Simulation summary

tetragonal BaCu3Ga4 (P4/mmm)
functional: PET-OMat-S (machine-learned potential)
remark: without LO-TO splitting
highest zone-center phonon: 189 cm⁻¹